1. interstitial H near Si3N4 on polar Al0.25Ga0.75N faces, in Al0.25Ga0.75N, 2.0 Å from interface 2 on its N face (000-1) facing Si3N4, relaxed with 1 N bond(s) at charge +1 and 3 Al bond(s) at charge -1: TASK (remark: one site in one model; one charge is only metastable; the same calculation in HSE06 missed its lab check) (+1/0) charge transition level above the VBM of Al0.25Ga0.75N 4.08 eV